Calculated properties

- La₁₁Pd₄Ga₉ (Cmmm): r2SCAN meta-GGA Ga 4s orbital occupancy per atom 1.2, centre of gravity of the occupied Ga 4s states with respect to the Fermi energy -5.96 eV, Ga 4p orbital occupancy per atom 2.0, centre of gravity of the occupied Ga 4p states with respect to the Fermi energy -1.59 eV
- MnPt₃Zn₂ (P4/mmm): r2SCAN meta-GGA G-modulus 73.7 GPa, E 196 GPa, Poisson ratio (ν) 0.33, crystallographic density Dx 14.9 g/cm³, bulk modulus of elasticity 191 GPa, universal anisotropy factor AU 0.83